Calculated properties

1. BaIn2F8 [C2/m, No. 12], holes in the valence band: HSE06 + spin-orbit coupling (remark: The holes are so heavy that they may hop rather than move in bands, which the calculation assumes) highest power factor normalised by the relaxation time at 300 K 9.3 ×10¹⁰ W/(m K² s), highest power factor normalised by the relaxation time at 600 K 6.9 ×10¹⁰ W/(m K² s), highest power factor normalised by the relaxation time at 900 K 5.8 ×10¹⁰ W/(m K² s)
2. PON [I212121], electrons: r²SCAN + spin-orbit coupling (S²σ/τ)_max at T = 300 K subject to abs(S) ≥ 100 μV/K 9.2 ×10¹⁰ W/(m K² s)
3. NiCr2Se4 [C2/m, No. 12]: r²SCAN (remark: may be too low, without LO-TO splitting) high-frequency edge of the phonon DOS 295 1/cm
4. Sn3As4 [P-43m]: r²SCAN+rVV10 minimum tin–arsenic bond distance d_min 2.64 Å